Computed values

MnFe3 (Fm-3m) / r2SCAN / bare conduction-electron plasma energy Ep: 5.65 eV / first (lowest) plasmon energy: 6.96 eV / solar absorptance of an opaque sample: 40 % / T_vis of a 10 nm film: 30 % / absorptive part ε2 of the interband dielectric function averaged from 800 to 2500 nm: 29
Ba2InGe3 (Cm) / r2SCAN / bare conduction-electron plasma energy Ep: 2.95 eV / lowest of the three principal unscreened plasma energies: 2.72 eV / first (lowest) plasmon energy: 10.79 eV / solar absorptance of an opaque sample: 58 % / T_vis of a 10 nm film: 29 % / width of the hyperbolic frequency range: 0.00 eV
Sr3Ag4Si4 (Immm) / r2SCAN / bare conduction-electron plasma energy Ep: 4.07 eV / lowest of the three principal unscreened plasma energies: 3.81 eV / first (lowest) plasmon energy: 12.56 eV / plasmonic figure of merit −ε′/ε″ at 633 nm: 0.08 / solar absorptance of an opaque sample: 47 % / T_vis of a 10 nm film: 48 %
TiMnRu2 (Fm-3m) / r2SCAN / bare conduction-electron plasma energy Ep: 3.65 eV / first (lowest) plasmon energy: 10.22 eV / solar absorptance of an opaque sample: 38 % / T_vis of a 10 nm film: 14 % / absorptive part ε2 of the interband dielectric function averaged from 800 to 2500 nm: 54
Sc2Ga3Al3 (Pmmm) / r2SCAN / bare conduction-electron plasma energy Ep: 5.89 eV / lowest of the three principal unscreened plasma energies: 5.71 eV / first (lowest) plasmon energy: 15.09 eV / solar absorptance of an opaque sample: 38 % / T_vis of a 10 nm film: 9 % / width of the hyperbolic frequency range: 0.00 eV
SrRhO2 (Cmcm) / r2SCAN / bare conduction-electron plasma energy Ep: 3.07 eV / lowest of the three principal unscreened plasma energies: 0.45 eV / first (lowest) plasmon energy: 2.42 eV / above-plasmon transparency window width: 0.42 eV / solar absorptance of an opaque sample: 69 % / T_vis of a 10 nm film: 89 %
Ca2Pd3Ge2 (Pmma) / r2SCAN / bare conduction-electron plasma energy Ep: 3.19 eV / lowest of the three principal unscreened plasma energies: 1.60 eV / first (lowest) plasmon energy: 12.37 eV / plasmonic figure of merit −ε′/ε″ at 633 nm: 0.58 / solar absorptance of an opaque sample: 41 % / T_vis of a 10 nm film: 37 %
CaNi3PtB (P6/mmm) / r2SCAN / bare conduction-electron plasma energy Ep: 3.35 eV / lowest of the three principal unscreened plasma energies: 3.07 eV / first (lowest) plasmon energy: 8.84 eV / plasmonic figure of merit −ε′/ε″ at 633 nm: 0.16 / solar absorptance of an opaque sample: 42 % / T_vis of a 10 nm film: 27 %
LaMgAgGa (F-43m) / r2SCAN / bare conduction-electron plasma energy Ep: 4.81 eV / first (lowest) plasmon energy: 11.74 eV / interband absorption edge: 0.33 eV / plasmonic figure of merit −ε′/ε″ at 633 nm: 0.40 / solar absorptance of an opaque sample: 40 % / T_vis of a 10 nm film: 25 %
Sr2Ta5O9 (P4/mmm) / r2SCAN / bare conduction-electron plasma energy Ep: 3.18 eV / lowest of the three principal unscreened plasma energies: 1.10 eV / first (lowest) plasmon energy: 0.98 eV / interband absorption edge: 0.91 eV / above-plasmon transparency window width: 0.00 eV / solar absorptance of an opaque sample: 63 %
YScCTe (P-3m1) / r2SCAN / bare conduction-electron plasma energy Ep: 2.02 eV / lowest of the three principal unscreened plasma energies: 0.91 eV / first (lowest) plasmon energy: 0.65 eV / above-plasmon transparency window width: 0.00 eV / solar absorptance of an opaque sample: 63 % / T_vis of a 10 nm film: 38 %
LaZrPt (P4/nmm) / r2SCAN / bare conduction-electron plasma energy Ep: 4.20 eV / lowest of the three principal unscreened plasma energies: 4.11 eV / first (lowest) plasmon energy: 11.12 eV / solar absorptance of an opaque sample: 46 % / T_vis of a 10 nm film: 26 % / width of the hyperbolic frequency range: 0.00 eV
Hf4ON (P21/c) / r2SCAN / bare conduction-electron plasma energy Ep: 3.19 eV / lowest of the three principal unscreened plasma energies: 2.48 eV / first (lowest) plasmon energy: 17.28 eV / solar absorptance of an opaque sample: 50 % / T_vis of a 10 nm film: 33 % / width of the hyperbolic frequency range: 0.00 eV
Zr3Pd2PtZn3 (P-62m) / r2SCAN / bare conduction-electron plasma energy Ep: 3.47 eV / lowest of the three principal unscreened plasma energies: 2.85 eV / first (lowest) plasmon energy: 13.05 eV / solar absorptance of an opaque sample: 42 % / T_vis of a 10 nm film: 20 % / width of the hyperbolic frequency range: 0.00 eV
DyTc2 (P63/mmc) / r2SCAN / bare conduction-electron plasma energy Ep: 3.99 eV / lowest of the three principal unscreened plasma energies: 3.85 eV / first (lowest) plasmon energy: 10.27 eV / plasmonic figure of merit −ε′/ε″ at 633 nm: 0.26 / solar absorptance of an opaque sample: 32 % / T_vis of a 10 nm film: 15 %
Ba3Ag2In (Cmmm) / r2SCAN / bare conduction-electron plasma energy Ep: 3.29 eV / lowest of the three principal unscreened plasma energies: 2.65 eV / first (lowest) plasmon energy: 6.63 eV / plasmonic figure of merit −ε′/ε″ at 633 nm: 0.14 / solar absorptance of an opaque sample: 45 % / T_vis of a 10 nm film: 44 %
YAg2Ga2 (I4/mmm) / r2SCAN / bare conduction-electron plasma energy Ep: 6.05 eV / lowest of the three principal unscreened plasma energies: 5.49 eV / first (lowest) plasmon energy: 12.18 eV / plasmonic figure of merit −ε′/ε″ at 633 nm: 0.77 / solar absorptance of an opaque sample: 35 % / T_vis of a 10 nm film: 44 %
SrLaPt2 (P4/mmm) / r2SCAN / bare conduction-electron plasma energy Ep: 4.84 eV / lowest of the three principal unscreened plasma energies: 4.73 eV / first (lowest) plasmon energy: 10.66 eV / solar absorptance of an opaque sample: 48 % / T_vis of a 10 nm film: 27 % / width of the hyperbolic frequency range: 0.00 eV
CaMnB4 (Cmmm) / r2SCAN / bare conduction-electron plasma energy Ep: 1.57 eV / lowest of the three principal unscreened plasma energies: 1.42 eV / first (lowest) plasmon energy: 19.03 eV / solar absorptance of an opaque sample: 54 % / T_vis of a 10 nm film: 22 % / width of the hyperbolic frequency range: 0.00 eV
SrZn3Al4 (P4/mmm) / r2SCAN / bare conduction-electron plasma energy Ep: 5.62 eV / lowest of the three principal unscreened plasma energies: 3.43 eV / first (lowest) plasmon energy: 12.78 eV / solar absorptance of an opaque sample: 36 % / T_vis of a 10 nm film: 16 % / width of the hyperbolic frequency range: 0.00 eV
CaRh3Ge6 (Cmcm) / r2SCAN / bare conduction-electron plasma energy Ep: 3.23 eV / lowest of the three principal unscreened plasma energies: 1.73 eV / first (lowest) plasmon energy: 17.57 eV / solar absorptance of an opaque sample: 47 % / T_vis of a 10 nm film: 26 % / width of the hyperbolic frequency range: 0.00 eV
Ca2AgAu3Sn4 (P-4m2) / r2SCAN / bare conduction-electron plasma energy Ep: 5.24 eV / lowest of the three principal unscreened plasma energies: 5.17 eV / first (lowest) plasmon energy: 12.03 eV / plasmonic figure of merit −ε′/ε″ at 633 nm: 0.14 / solar absorptance of an opaque sample: 38 % / T_vis of a 10 nm film: 34 %
CeMg2Si2-type BaPd2As2 / r2SCAN / bare conduction-electron plasma energy Ep: 4.23 eV / lowest of the three principal unscreened plasma energies: 3.19 eV / first (lowest) plasmon energy: 12.40 eV / solar absorptance of an opaque sample: 53 % / T_vis of a 10 nm film: 43 % / width of the hyperbolic frequency range: 0.00 eV
ScSe (P63/mmc) / r2SCAN / bare conduction-electron plasma energy Ep: 3.59 eV / lowest of the three principal unscreened plasma energies: 3.13 eV / first (lowest) plasmon energy: 2.53 eV / above-plasmon transparency window width: 0.00 eV / plasmonic figure of merit −ε′/ε″ at 633 nm: 0.58 / solar absorptance of an opaque sample: 53 %
RuPd3As2 (Ibam) / r2SCAN / bare conduction-electron plasma energy Ep: 2.35 eV / lowest of the three principal unscreened plasma energies: 2.16 eV / first (lowest) plasmon energy: 17.08 eV / solar absorptance of an opaque sample: 46 % / T_vis of a 10 nm film: 23 % / width of the hyperbolic frequency range: 0.00 eV
In6Bi (R-3) / r2SCAN / bare conduction-electron plasma energy Ep: 8.03 eV / lowest of the three principal unscreened plasma energies: 7.95 eV / first (lowest) plasmon energy: 11.37 eV / plasmonic figure of merit −ε′/ε″ at 633 nm: 1.7 / solar absorptance of an opaque sample: 14 % / T_vis of a 10 nm film: 14 %
TiTa2Ru5B2 (P4/mbm) / r2SCAN / bare conduction-electron plasma energy Ep: 2.56 eV / lowest of the three principal unscreened plasma energies: 1.49 eV / first (lowest) plasmon energy: 15.11 eV / solar absorptance of an opaque sample: 47 % / T_vis of a 10 nm film: 12 % / width of the hyperbolic frequency range: 0.00 eV
Mg3Sn4 (R-3m) / r2SCAN / bare conduction-electron plasma energy Ep: 9.15 eV / lowest of the three principal unscreened plasma energies: 8.97 eV / first (lowest) plasmon energy: 13.23 eV / plasmonic figure of merit −ε′/ε″ at 633 nm: 4.3 / solar absorptance of an opaque sample: 14 % / T_vis of a 10 nm film: 41 %
LaIrBN (P4/nmm) / r2SCAN / bare conduction-electron plasma energy Ep: 3.40 eV / lowest of the three principal unscreened plasma energies: 3.24 eV / first (lowest) plasmon energy: 14.71 eV / solar absorptance of an opaque sample: 59 % / T_vis of a 10 nm film: 35 % / width of the hyperbolic frequency range: 0.00 eV
Ba3Ag2Ge2 (C2/m) / r2SCAN / bare conduction-electron plasma energy Ep: 2.37 eV / lowest of the three principal unscreened plasma energies: 1.25 eV / first (lowest) plasmon energy: 9.49 eV / solar absorptance of an opaque sample: 56 % / T_vis of a 10 nm film: 34 % / width of the hyperbolic frequency range: 0.06 eV
YbOs2Si2 (I4/mmm) / r2SCAN / bare conduction-electron plasma energy Ep: 3.23 eV / lowest of the three principal unscreened plasma energies: 2.41 eV / first (lowest) plasmon energy: 20.90 eV / solar absorptance of an opaque sample: 48 % / T_vis of a 10 nm film: 43 % / width of the hyperbolic frequency range: 0.00 eV
Cu4SbP10 (R3m) / r2SCAN / bare conduction-electron plasma energy Ep: 2.65 eV / lowest of the three principal unscreened plasma energies: 2.00 eV / first (lowest) plasmon energy: 18.56 eV / solar absorptance of an opaque sample: 60 % / T_vis of a 10 nm film: 34 % / width of the hyperbolic frequency range: 0.00 eV